When a loss peak (mostly the Si-H stretch of SiH2 bonded to two Ge; the higher in wavenumber of 2 such) in the infrared difference spectrum (after less before, reacting groups only, field normal to the surface, 20 cm-1 line width) of the step Cl* + H* → HCl(g) (with both atoms from the first of two neighbouring top atoms that aren't dimerised (SiH-Cl and SiH-H); each site atom also has an outer H) on Ge(001)-2×1 with the top layer replaced by Si, H-covered elsewhere (in-plane cell area of 2.6 nm²) is calculated with r2SCAN+rVV10 (remark: the product may have lower forms), the harmonic wavenumber is 2224 cm-1.